First-principles data

double perovskite Ba2MgWO6 in Fm-3m by DD-r2SCANH with spin-orbit coupling -> Eg^dir − Eg (DD-r2SCANH) 0.06 eV
BaScF₅ in C2/c by DD-r2SCANH with spin-orbit coupling -> Eg^dir − Eg (DD-r2SCANH) 0.02 eV
Cs2ZrGe3O9 in P63/m by DD-r2SCANH with spin-orbit coupling -> Eg^dir − Eg (DD-r2SCANH) 0.15 eV
S₂O₅F₂ in P4̄2₁c by DD-r2SCANH -> Eg^dir − Eg (DD-r2SCANH) 0.00 eV
C₄S₂F₁₂ in P2₁/c by DD-r2SCANH -> Eg^dir − Eg (DD-r2SCANH) 0.00 eV
Ba₂GeSe₄ in P2₁/m by DD-r2SCANH with spin-orbit coupling -> Eg^dir − Eg (DD-r2SCANH) 0.00 eV
In2GeS in I-42d by DD-r2SCANH with spin-orbit coupling -> Eg^dir − Eg (DD-r2SCANH) 0.01 eV
K₂PtSe₂ in Immm by DD-r2SCANH with spin-orbit coupling -> Eg^dir − Eg (DD-r2SCANH) 0.53 eV